Simulation summary

## CuLi4NCl2 (space group Immm)
HISS results
volume: 15.5 Å³ per atom

## NbLaBa2O6 (space group C2/m)
SevenNet-l3i5+D3(BJ) (machine-learned potential) results
formation enthalpy: -3.06 eV atom⁻¹